Q: What does PET-OMat-S (machine-learned potential) give for a neutral Zn vacancy in La2MnZnN (P4/mmm) (30-atom cell, from the pure elements)?
A: The formation enthalpy is 0.62 eV.

Task: estimate the DFT-PBEsol result for Mg4Au3Ga(110) (P4/mmm) (film thickness 4.6 Å).
Answer: D(E) averaged from about 0.2 eV below to about 0.2 eV above EF 0.397 states/eV per atom

Task: estimate the r2SCAN+SOC result for the Al_Ge defect (4-fold site) in La2AgZn4Ge3 (C222) (1-in-9 replacement).
Answer: D(E) averaged from about 0.4 eV below to about 0.4 eV above EF 0.283 states/eV per atom

Task: estimate the hybrid DFT (HSE06) result for a neutral In interstitial in In7AlAs8 (R3m) (48-atom cell).
Answer: theoretical energy gap between occupied and unoccupied states 0.000 eV

Q: What does DFT (r2SCAN) give for Bi2Pd(110) (Fm-3m) (film thickness 7.2 Å)?
A: The γ_surf is 0.50 J/m2.

Q: What does hybrid DFT (HSE06) give for the Si_Al defect in TaFe2Al (P4/mmm) (1-in-8 replacement) (remark: doubtful: it includes the strain energy of another functional's geometry)?
A: The energy of substitution is 0.77 eV.

Task: estimate the r2SCAN+SOC result for the N_i^0 defect in Hf2Zr3C2N3 (Cm) (30-atom supercell, elemental reference states) (remark: doubtful: it includes the strain energy of another functional's geometry).
Answer: formation enthalpy 2.20 eV

Task: estimate the OFR2 result for the Zn_Mg^0 defect in Mg2CoZn3 (R-3m) (24-atom supercell, elemental reference states) (remark: doubtful: it includes the strain energy of another functional's geometry).
Answer: formation enthalpy 0.51 eV